First-principles data

compound	case	theory	remark	IAO-derived net atomic charge q(O) in the ground state [e]
a-Al2O3 on a-In3GaZn2O8	O atom (bonded to 1 Zn at 1.84 Å, 1 Ga at 1.86 Å and 1 In at 2.17 Å; 3.8 Å from the defect's centre; 1.8 Å into the amorphous In3GaZn2O8 from the interface) at an In vacancy with added 2 H (charge -1; 2.0 Å into the amorphous In3GaZn2O8 from the interface) in a stack	HSE06	one small model of the interface	-0.99
SiO2 on GaN(1-100)	O atom (bonded to 2 Si at 1.62 Å with an angle of 142°; 4.8 Å from the defect's centre; 4.1 Å into the amorphous SiO2 from the interface) at an O vacancy (charge 0; 5.5 Å into the amorphous SiO2 from the interface) in a stack	HSE06	one small model of the interface	-0.92
o-Hf0.5Zr0.5O2(100) on a-SiO2	O atom (bonded to 1 Si at 1.60 Å and 1 Hf at 2.03 Å with an angle of 100°; 4.4 Å from the defect's centre; 0.7 Å into the amorphous SiO2 from the interface) at an O vacancy (charge 0; 0.6 Å into the amorphous SiO2 from the interface) in a stack	HSE06	one small model of the interface; the alloy is an ordered stand-in; includes a wider rearrangement of the stack	-0.87
GeO2 on Ge(001)	O atom (bonded to 2 Ge at 1.69 to 1.88 Å with an angle of 122°; 1.9 Å from the defect's centre; 5.3 Å into the amorphous GeO2 from the interface) at a Ge dangling bond (backed by three O) (charge -1; 3.4 Å into the amorphous GeO2 from the interface) in a stack	HSE06	one small model of the interface	-0.83